crystal; space group; method; result
Cs2KI3; P-3m1; r2SCAN+rVV10; "field gradient Vzz (Cs) -2.12 ×10²¹ V/m²; field gradient's asymmetry (Cs) 0.00; quadrupole coupling size (Cs) 0.176 MHz; highest NQR line (Cs) 0.038 MHz; field gradient Vzz (K) 0.54 ×10²¹ V/m²; field gradient's asymmetry (K) 0.00"
FeNi2CuN; P4/mmm, No. 123; r2SCAN meta-GGA; "field gradient Vzz (Cu) -0.66 ×10²¹ V/m²; field gradient's asymmetry (Cu) 0.00; quadrupole coupling size (Cu) 3.51 MHz; highest NQR line (Cu) 1.76 MHz; field gradient Vzz (N) -0.81 ×10²¹ V/m²; field gradient's asymmetry (N) 0.00"
Cu2MgO4; Imma, No. 74; r2SCAN meta-GGA; "field gradient Vzz (Mg) 0.77 ×10²¹ V/m²; field gradient's asymmetry (Mg) 0.72; quadrupole coupling size (Mg) 3.69 MHz; highest NQR line (Mg) 1.02 MHz"
KNaSnF6; P312, No. 149; r2SCAN meta-GGA; "field gradient Vzz (K) -0.34 ×10²¹ V/m²; field gradient's asymmetry (K) 0.00; quadrupole coupling size (K) 0.489 MHz; highest NQR line (K) 0.245 MHz; field gradient Vzz (Na) 0.58 ×10²¹ V/m²; field gradient's asymmetry (Na) 0.00"
Y2Ru2CP2; C2/m, No. 12; r2SCAN meta-GGA; "field gradient Vzz (C) -2.72 ×10²¹ V/m²; field gradient's asymmetry (C) 0.19; field gradient Vzz (P) 3.73 ×10²¹ V/m²; field gradient's asymmetry (P) 0.44"
C11H14N2OS; P-1, No. 2; r2SCAN+rVV10; "field gradient Vzz (O) -15.5 ×10²¹ V/m²; field gradient's asymmetry (O) 0.07; quadrupole coupling size (O) 9.57 MHz; highest NQR line (O) 2.87 MHz; field gradient Vzz (S) 20.3 ×10²¹ V/m²; field gradient's asymmetry (S) 0.76"
Ag3AsS4; Pmn21, No. 31; r2SCAN meta-GGA; "field gradient Vzz (As) -0.33 ×10²¹ V/m²; field gradient's asymmetry (As) 0.24; quadrupole coupling size (As) 2.51 MHz; highest NQR line (As) 1.27 MHz"
CaPb2P2; P63/mmc, No. 194; r2SCAN+rVV10; "field gradient Vzz (Ca) 0.187 ×10²¹ V/m²; field gradient's asymmetry (Ca) 0.00; quadrupole coupling size (Ca) 0.185 MHz; highest NQR line (Ca) 0.040 MHz; field gradient Vzz (Pb) -15.4 ×10²¹ V/m²; field gradient's asymmetry (Pb) 0.00"
NdRh2Ge2; I4/mmm; r2SCAN meta-GGA; "field gradient Vzz (Rh) -2.52 ×10²¹ V/m²; field gradient's asymmetry (Rh) 0.00; field gradient Vzz (Ge) 5.30 ×10²¹ V/m²; field gradient's asymmetry (Ge) 0.00; quadrupole coupling size (Ge) 25.1 MHz; highest NQR line (Ge) 4.19 MHz"
RhIr2Sn4; C2/m, No. 12; r2SCAN meta-GGA; "field gradient Vzz (Rh) -3.43 ×10²¹ V/m²; field gradient's asymmetry (Rh) 0.85"
Ba2La3Te6; C2/m; r2SCAN+rVV10; "field gradient Vzz (Ba) -2.70 ×10²¹ V/m²; field gradient's asymmetry (Ba) 0.02; quadrupole coupling size (Ba) 15.4 MHz; highest NQR line (Ba) 7.71 MHz"
NaTiO(PO4); P21/c, No. 14; r2SCAN meta-GGA; "field gradient Vzz (Na) -1.45 ×10²¹ V/m²; field gradient's asymmetry (Na) 0.93; quadrupole coupling size (Na) 3.65 MHz; highest NQR line (Na) 2.07 MHz; field gradient Vzz (Ti) -11.0 ×10²¹ V/m²; field gradient's asymmetry (Ti) 0.25"
Nb3V2B6; Cmmm, No. 65; r2SCAN meta-GGA; "field gradient Vzz (V) -1.55 ×10²¹ V/m²; field gradient's asymmetry (V) 0.88; quadrupole coupling size (V) 1.95 MHz; highest NQR line (V) 0.383 MHz"
KRaAs; Pnma, No. 62; r2SCAN+rVV10; "field gradient Vzz (K) -0.72 ×10²¹ V/m²; field gradient's asymmetry (K) 0.70; quadrupole coupling size (K) 1.05 MHz; highest NQR line (K) 0.564 MHz; field gradient Vzz (Ra) 6.63 ×10²¹ V/m²; field gradient's asymmetry (Ra) 0.39"
CsNaIn2I8; P-3; r2SCAN+rVV10; "field gradient Vzz (Cs) 0.23 ×10²¹ V/m²; field gradient's asymmetry (Cs) 0.00; quadrupole coupling size (Cs) 0.019 MHz; highest NQR line (Cs) 0.004 MHz; field gradient Vzz (Na) -0.079 ×10²¹ V/m²; field gradient's asymmetry (Na) 0.00"
MnPdTe6; R-3, No. 148; r2SCAN+rVV10; "field gradient Vzz (Mn) 0.98 ×10²¹ V/m²; field gradient's asymmetry (Mn) 0.00; quadrupole coupling size (Mn) 7.84 MHz; highest NQR line (Mn) 2.35 MHz; field gradient Vzz (Pd) -0.95 ×10²¹ V/m²; field gradient's asymmetry (Pd) 0.00"
Mg5Ni6Ge; Immm; r2SCAN meta-GGA; "field gradient Vzz (Ge) -1.82 ×10²¹ V/m²; field gradient's asymmetry (Ge) 0.67; quadrupole coupling size (Ge) 8.61 MHz; highest NQR line (Ge) 1.38 MHz"
YbCN2; Pnma, No. 62; r2SCAN meta-GGA; "field gradient Vzz (C) -3.86 ×10²¹ V/m²; field gradient's asymmetry (C) 0.03"
CuAuSe3; Pnma; r2SCAN meta-GGA; "field gradient Vzz (Cu) 3.46 ×10²¹ V/m²; field gradient's asymmetry (Cu) 0.91; quadrupole coupling size (Cu) 18.4 MHz; highest NQR line (Cu) 10.4 MHz"
MgCrF6; R-3, No. 148; r2SCAN+U; "field gradient Vzz (Mg) -0.107 ×10²¹ V/m²; field gradient's asymmetry (Mg) 0.00; quadrupole coupling size (Mg) 0.515 MHz; highest NQR line (Mg) 0.155 MHz; field gradient Vzz (Cr) 10.5 ×10²¹ V/m²; field gradient's asymmetry (Cr) 0.00"
ε-FeO(OH); Pmn21; r2SCAN+U; "field gradient Vzz (Fe) 1.76 ×10²¹ V/m²; field gradient's asymmetry (Fe) 0.50; field gradient Vzz (H) 2.80 ×10²¹ V/m²; field gradient's asymmetry (H) 0.06; quadrupole coupling size (H) 0.193 MHz; highest NQR line (H) 0.148 MHz"
YMg2Pd; Cmcm, No. 63; r2SCAN meta-GGA; "field gradient Vzz (Pd) 6.96 ×10²¹ V/m²; field gradient's asymmetry (Pd) 0.90; quadrupole coupling size (Pd) 111 MHz; highest NQR line (Pd) 29.8 MHz"
Ce4N2Te2S; C2/m; r2SCAN meta-GGA; "field gradient Vzz (N) -1.09 ×10²¹ V/m²; field gradient's asymmetry (N) 0.36; quadrupole coupling size (N) 0.540 MHz; highest NQR line (N) 0.453 MHz; field gradient Vzz (Te) 1.59 ×10²¹ V/m²; field gradient's asymmetry (Te) 0.63"
Ac3AlS6; Cmc21, No. 36; r2SCAN+rVV10; "field gradient Vzz (Al) -0.56 ×10²¹ V/m²; field gradient's asymmetry (Al) 0.86; quadrupole coupling size (Al) 1.99 MHz; highest NQR line (Al) 0.538 MHz"
Ca2Pt6B; Fm-3m, No. 225; r2SCAN meta-GGA; "field gradient Vzz (Ca) 0.00 ×10²¹ V/m²; field gradient Vzz (B) 0.00 ×10²¹ V/m²"
ZnScVO4; C2/m, No. 12; r2SCAN+U; "field gradient Vzz (Zn) -1.12 ×10²¹ V/m²; field gradient's asymmetry (Zn) 0.07; quadrupole coupling size (Zn) 3.29 MHz; highest NQR line (Zn) 0.986 MHz; field gradient Vzz (V) -7.40 ×10²¹ V/m²; field gradient's asymmetry (V) 0.65"
GdPu2H8; Immm, No. 71; r2SCAN meta-GGA; "field gradient Vzz (Gd) 8.36 ×10²¹ V/m²; field gradient's asymmetry (Gd) 0.26; quadrupole coupling size (Gd) 257 MHz; highest NQR line (Gd) 130 MHz"
Co2ZnC; R3m, No. 160; r2SCAN meta-GGA; "field gradient Vzz (Zn) -6.34 ×10²¹ V/m²; field gradient's asymmetry (Zn) 0.00; quadrupole coupling size (Zn) 18.7 MHz; highest NQR line (Zn) 5.61 MHz; field gradient Vzz (C) 0.71 ×10²¹ V/m²; field gradient's asymmetry (C) 0.00"
Ca3Mg4Pt4; Immm, No. 71; r2SCAN meta-GGA; "field gradient Vzz (Mg) -0.62 ×10²¹ V/m²; field gradient's asymmetry (Mg) 0.25; quadrupole coupling size (Mg) 2.99 MHz; highest NQR line (Mg) 0.886 MHz"
Ba4ScIr3O12; R-3m, No. 166; r2SCAN meta-GGA; "field gradient Vzz (Sc) 0.75 ×10²¹ V/m²; field gradient's asymmetry (Sc) 0.00; quadrupole coupling size (Sc) 4.00 MHz; highest NQR line (Sc) 0.858 MHz"
ordered Ba0.75Sr0.25Pd2; R3m, No. 160; r2SCAN meta-GGA; "field gradient Vzz (Sr) -0.20 ×10²¹ V/m²; field gradient's asymmetry (Sr) 0.00; quadrupole coupling size (Sr) 1.45 MHz; highest NQR line (Sr) 0.242 MHz"
La2CuAg2; Amm2, No. 38; r2SCAN meta-GGA; "field gradient Vzz (Cu) 4.74 ×10²¹ V/m²; field gradient's asymmetry (Cu) 0.76; quadrupole coupling size (Cu) 25.2 MHz; highest NQR line (Cu) 13.8 MHz"